CrOCl (chromium(III) oxychloride), 2D slab, +1% uniaxial strain in its plane, at right angles to a shortest lattice vector; HSE06; CBM depth below vacuum: 4.31 eV
BiOI (bismuth oxyiodide), 2D slab, +0.75% biaxial strain in its plane; rSCAN; CBM depth below vacuum: 4.89 eV
SnS2 (tin disulfide), 2D slab; LDA; CBM depth below vacuum: 5.40 eV
InSiTe3, 2D slab, -3% biaxial strain in its plane; PBEsol; CBM depth below vacuum: 4.18 eV
NbSe2Cl2, 2D slab; HSE06; CBM depth below vacuum: 3.76 eV
BiSbTe3, 2D slab, +1% uniaxial strain along a shortest lattice vector; PBEsol+D3(BJ); CBM depth below vacuum: 4.43 eV
ordered W0.5Mo0.5O3, 2D slab, +1.6% biaxial strain in its plane; r²SCAN (remark: doubtful); CBM depth below vacuum: 6.77 eV
Ge2Bi2Se5, 2D slab, +1% biaxial strain in its plane; sX-LDA (remark: doubtful: the cell may not be fully relaxed); CBM depth below vacuum: 5.28 eV
Bi2Te3 (bismuth telluride), 2D slab; PBEsol+D3; CBM depth below vacuum: 4.32 eV
ScSbSe3, 2D slab; r²SCAN (remark: doubtful); CBM depth below vacuum: 5.15 eV
InTe, sheet; HSE06@PBE; CBM depth below vacuum: 3.69 eV
ordered AgBr0.5I0.5, 2D slab; PBEsol (remark: doubtful); CBM depth below vacuum: 4.30 eV